At the RPBE//r²SCAN+rVV10 level, the reaction O-Si(SiCl3)Cl2* + H2O2 → O-Si(SiCl3)Cl(OOH)* + HCl (co-reactant's ligand exchange; following O-H* + Si2Cl6 → O-Si(SiCl3)Cl2* + HCl; the grafted Si is bonded to one O of the surface; SiCl3 = trichlorosilyl) on α-cristobalite SiO2(101) surface with 4.9 single silanol groups/nm² (1.63 nm² supercell) (remark: not checked against measurements) shows an energy change on reactant adsorption (adsorbed minus separated) of 0.03 eV, an E(separated products) − E(separated reactants) of 0.03 eV, an overall reaction energy at the most favourable site found (isolated reactants → isolated products) of -0.16 eV, an energy of the adsorbed products relative to the separated reactants, prior to desorption of 0.01 eV and a ΔE_des (gaseous product) of 0.02 eV.
At the HSE06-D3(BJ)//r²SCAN+rVV10 with a ωB97M-V cluster correction level, the etch step (*Si)2(*SiF)SiF + CF2(g) → (*Si)(*SiF)SiF-CF2-*Si (CF2 inserting into the Si-Si back bond) on fluorine-passivated Si(100)-2×1 surface with one fluorine atom on each dimer atom (1.18 nm² surface cell) (remark: not checked against measurements) shows an energy change on adsorption of the intact reactant (negative if bound) of -0.25 eV and an energy of reaction (infinitely separated reactants to product) of -1.60 eV.
At the RPBE//r²SCAN+rVV10 level, the reaction P(SiH3)3(g) + Cl* → P(SiH3)2* + SiH3Cl(g) (exchange with a surface group; the two bonds swap partners) at a surface Ge atom on Cl-covered Ge(001)-2×1 (2.56 nm² cell) (remark: not checked against measurements) shows an energy of adsorption before reaction, with negative values for bound states of 0.76 eV, an energy of reaction between isolated reactants and isolated products of 0.43 eV and a ΔE_rxn from the separated reactants to the adsorbed products, prior to desorption of 1.75 eV.